First-principles data

Within r2SCAN+rVV10, a surface N atom (bonded to 2 H and Si, and to Hf of the adsorbate; donating an H bond to N; level with the adsorbate-free surface's top heavy atom) beside intact adsorbed Hf(OMe)4 on β-Si3N4(0001) with 6.0 NH2 and 6.0 NH per nm² (coverage 0.67 per nm²) is found to have a minimum N–H bond length of 1.02 Å, a largest bond length d(N–H) of 1.03 Å, a bond distance R(N–Si) of 1.77 Å, a r(N_surf–Hf_ads) of 2.34 Å and a H···A contact length of the donated hydrogen bond (A = N) of 2.03 Å.